PET-OMAD-S (machine-learned potential) predicts that FeSi-type ruthenium monosilicide has a bulk modulus of 202 GPa.
GGA-PBEsol gives zincblende boron monophosphide [F-43m, cubic] an elastic constant C44 of 188.2 GPa, a Poisson's ratio (Hill average) of 0.134, a Vickers hardness (empirical estimate) of 24.70 GPa, a longitudinal speed of sound in a polycrystal of 11.36 km/s, a transverse speed of sound in a polycrystal of 7.380 km/s and an elastic Debye temperature of 1066 K. Measurements on it find a C44 of 160 GPa (293 K), a Poisson's ratio of 0.19, a microindentation hardness of 37 GPa (sphalerite (L.T.)) and a Debye temperature of 985 K.